| Formula | Symmetry | System | Method | Remark | Surface energy [J/m²] |
|---|---|---|---|---|---|
| Al2PAs (010) | Cm | thickness t = 6.0 Å | PBE+D3 | doubtful: it includes the strain energy of another functional's geometry | 1.07 |